First-principles data

With r2SCAN on HSE06 geometries, we obtain for Be on Ga's site next to Hf on Ga's site in β-Ga2O3 (space group C2/m) (charge +1, spin 1/2, on the Ga site with 4 O at a mean 1.84 Å and the Ga site with 6 O at a mean 2.00 Å, about C1 symmetry) a net spin on all the Be atoms of -0.01 electrons, a net spin on all the Ga atoms of -0.02 electrons, a net spin on all the Hf atoms of 0.00 electrons and a net spin on all the O atoms of 1.03 electrons.
Calculations on Au/GaAs(110) (single adatom, bare surface) with transition-state theory on PBEsol with r2SCAN+rVV10's prefactor (remark: the same calculation in r2SCAN+rVV10 missed its lab check on barriers) yield a rate per path of hopping in the second easiest direction (25 °C) of 0.0024 s⁻¹, a rate per path of hopping in the second easiest direction (100 °C) of 2.3 s⁻¹, a rate per path of hopping in the second easiest direction (250 °C) of 5500 s⁻¹ and a rate per path of hopping in the second easiest direction (400 °C) of 410000 s⁻¹.
With LAK on r2SCAN geometries, we obtain for an O atom (bonded to 4 Zn; 3.96 Å from the defect) at interstitial H (charge +1; as a hydroxyl; nearest metals Zn at 2.4 Å, In at 2.6 Å, In at 2.7 Å, In at 2.7 Å and Zn at 3.0 Å) in a-In-Zn-O (cation ratio In:Zn = 2:1) (remark: such values missed their lab check; a learned potential made the glass; includes a lasting rearrangement of the glass) a quadrupole coupling C_Q of ¹⁷O of 3.16 MHz.
With r2SCAN ΔSCF, we obtain for phosphorus on the silicon site paired with a zirconium vacancy (PSi–VZr) in tetragonal zirconium silicate (space group #141) (charge -1, atom: P with 4 O at 1.50 to 1.57 Å, part of the defect) (remark: such values missed their lab check, which had only other elements) a core-level P 2p binding-energy shift (relative to P on Si's site at charge +1) of -1.10 eV, an initial-state part of the P 2p shift (relative to P on Si's site at charge +1) of -1.10 eV and a final-state (screening) part of the P 2p shift (relative to P on Si's site at charge +1) of 0.00 eV.
With r2SCAN+rVV10, we obtain for the band of the wag of NH2 bonded to Hf (2 modes per cell) at the reacting site before the step N-H* + N-Hf(NH2)3* → (N)2Hf(NH2)2* + NH3 (earlier: HfCl4 binds at N-H and loses Cl as HCl, then NH3 replaces the grafted group's Cl with NH2, releasing HCl (three times)) on β-Si3N4(0001) with surface densities of 6.0 nm⁻² for NH2 and 6.0 nm⁻² for NH (A_cell = 1.5 nm²) (remark: such values missed their lab check in r2SCAN+rVV10; less sure, as it couples to atoms that were held) a harmonic wavenumber (intensity-weighted mean) of 452 cm-1 and a harmonic wavenumber with D in place of H of 342 cm-1.
Calculations on Al on La's site next to Sr on La's site in hexagonal La2O3 (space group P-3m1) (charge 0, spin 1/2, about C1 symmetry, nucleus: O with 5 La at 2.63 to 2.79 Å and 3 O at 2.74 to 2.98 Å, with the most spin) with HSE06 (remark: a lower, rearranged state exists) yield a net p spin on the atom (in its PAW sphere) of 0.664 electrons.
With RPBE, we obtain for Ti diffusion along the Σ5 (310)[001] symmetric tilt grain boundary in fcc Al (remark: the same calculation in r2SCAN missed its lab check) a segregation energy from its most stable site in bulk Al (negative if bound) of -0.06 eV.
Calculations on zinc on the silicon site (ZnSi) in 3C-silicon carbide (3C polytype, charge -1, spin 1/2, about C3v symmetry, nucleus: C with 3 Si at 1.86 Å and 1 Zn at 2.19 Å, with the most spin) with r2SCAN on HSE06 geometries (remark: in a test radical the isotropic part was over 25% off the all-electron value) yield an isotropic ¹³C hyperfine coupling a of 85.1 MHz and an axial ¹³C hyperfine coupling b (A∥ = a + 2b) of 46.2 MHz.
Calculations on CH3OH(ads) → CH3O(ads) + H(ads) on Mo(110) at an O precoverage of 10.7 nm⁻² (lateral cell area: 1.12 nm²) with harmonic transition-state theory on r2SCAN+rVV10//rev-vdW-DF2 (remark: the same calculation in rev-vdW-DF2 missed its lab check on clean surfaces' barriers; the layer has a lower arrangement that the search missed) yield a log10 of the forward rate constant in s⁻¹ (200 °C) of 6.6, a log10 of the forward rate constant in s⁻¹ (300 °C) of 7.6 and a log10 of the forward rate constant in s⁻¹ (400 °C) of 8.4.
Calculations on the aqueous cleavage of the Si-Ge bond of Si(GeH3)2(OH)-GeH3 (a cluster model of SiGe) by NH2O⁻ (3 further explicit waters, etchant at 1 mol/L, associative path) with ωB97M-V/SMD//B3LYP-D4 (remark: this method missed its lab check; ωB97M-V's barriers for Ge and SiGe are far above those from measured etch rates) yield a Gibbs energy barrier at 25 °C (largest rise from the reactants or any minimum reached first) of 40.0 kJ/mol and a log10 of the Eyring rate per bond in s⁻¹ (25 °C, 1 mol/L of etchant) of 5.8.
With r2SCAN on HSE06 geometries, we obtain for aluminum on the zirconium site paired with titanium on the hafnium site (AlZr–TiHf) in ordered Hf0.5Zr0.5O2 (space group #7) (polar orthorhombic phase, Hf and Zr in alternate (001) planes, charge 0, spin 1/2, about C1 symmetry, nucleus: Ti with 7 O at 1.89 to 2.60 Å, part of the defect, 3.21 Å from the atom with the most spin) (remark: not checked against measurements; a lower, rearranged state exists) a quadrupole coupling eQVzz/h of ⁴⁷Ti of 42.2 MHz.
Calculations on La on Zr's site next to Ta on Zr's site in monoclinic ZrO2 (space group P21/c) (charge -1, spin 1/2, about C1 symmetry, nucleus: Ta with 7 O at 1.99 to 2.25 Å, part of the defect and with the most spin) with PBEsol on HSE06 geometries yield a net spin on the atom (in its Voronoi cell) of 0.468 electrons.